compound & symmetry & theory & remark & bulk modulus K [GPa] \\
\hline
Al4Ni3Pt & Cmmm, #65 & SevenNet-l3i5 (machine-learned potential) & doubtful: it relaxed to a cell whose proportions differ from the given one's by over 8% & 157 \\